Computed values

compound & symmetry & system & theory & remark & result \\
\hline
TaSi2 & P6222 & Re on Ta's site & optB86b-vdW on r2SCAN geometries & not checked against measurements & defect formation energy of dissolved Re, chemical potentials fixed by bulk Re and bulk Ta 0.84 eV \\
TaN & P-62m, no. 189 & tin-on-nitrogen substitution (SnN) & RPBE on r2SCAN geometries & not checked against measurements; may not be converged with the cell's size & Sn impurity formation energy, referenced to bulk Sn and N2 10.56 eV \\